Computed values

MACE-MPA-0 (machine-learned potential) predicts that orthorhombic HfTiSi4 (F222, orthorhombic) has an E_form of -0.5 eV per atom.

WC gives gamma-germanium(IV) nitride (remark: doubtful: it includes the strain energy of another functional's geometry) an E_form of -0.1 eV per atom. Experimentally, Ge3N4 (phase not stated) has a formation enthalpy of -15.1 kcal/mol (298 K).

GGA-PBE predicts that TiNbAl4 (Amm2) has an E_form of -0.3 eV per atom.

PET-MAD-S 1.6 (machine-learned potential) gives orthorhombic GaB2As3 (Cmc21, orthorhombic) an E_form of -0.1 eV per atom.

PET-MAD-S 1.6+D3(BJ) (machine-learned potential) gives Cd2ZnTe3 (P3m1) an E_form of -0.5 eV per atom.

LDA predicts that monoclinic NbW2SiGe5 (Cm, monoclinic) (remark: doubtful: it includes the strain energy of another functional's geometry) has an E_form of -0.2 eV per atom.

GGA-PBE predicts that trigonal Mg3CdZn4Se8 (P3m1, trigonal) has an E_form of -0.9 eV per atom.

PET-OMAD-S (machine-learned potential) predicts that rhombohedral HfGeSi4N8 (R3m, rhombohedral) has an E_form of -0.9 eV per atom.

PET-OMAD-S (machine-learned potential) gives triclinic Al3InGa2Sb6 (P1, triclinic) an E_form of -0.1 eV per atom.

LDA predicts that tetragonal lead monoxide (PbO) (P4/nmm, tetragonal) (remark: doubtful: it includes the strain energy of another functional's geometry) has an E_form of -1.2 eV per atom. Experiment gives it a formation enthalpy of -52.4 kcal/mol (red, II).

AM05 predicts that epsilon-tantalum mononitride (P-62m, hexagonal) (remark: doubtful: it includes the strain energy of another functional's geometry) has an E_form of -1.5 eV per atom. When TaN (hexagonal) is measured, the formation enthalpy is -251 kJ/mol (298 K).

vdW-DF2 gives FeNi6In (P4/mmm) (remark: doubtful: it includes the strain energy of another functional's geometry) an E_form of 0.1 eV per atom.